DFT results

1. Nb14RuPt (Cmmm), neutral Nb vacancy (site 6 of 6), 32-atom cell: r2SCAN mean radial displacement of the defect's first coordination shell (positive outward) -0.031 Å, greatest distance moved by any host atom 0.144 Å
2. HfWRuC (P-6m2, #187), neutral Ru vacancy defect (Vac_Ru) (next to 6 Hf and 6 Ru), periodic cell with 32 atoms: r2SCAN mean radial displacement of the defect's first coordination shell (positive outward) -0.013 Å, greatest distance moved by any host atom 0.090 Å